RhPd (R-3m), (10-11) surface, 9.3 Å film | PET-OMat-S (machine-learned potential) | surface formation energy 1.76 J/m²
Zn4S3Se (P3m1, #156), (11-20) surface, film thickness 3.8 Å | revPBE (remark: doubtful: it includes the strain energy of another functional's geometry) | surface formation energy 0.27 J/m²
pyrite-type PdSe2, (001) surface, film thickness 6.3 Å | PBEsol | surface formation energy 0.32 J/m²
AgCuIn2S4 (I-4, #82), (100) surface, film thickness 8.4 Å | MACE-MPA-0 (machine-learned potential) | surface formation energy 0.74 J/m²